Simulation summary

| Compound | System | Method | IP [eV] |
|---|---|---|---|
| Hf₂S₄Se₂Zr | 2D sheet | HSE06@PBE | 6.3 |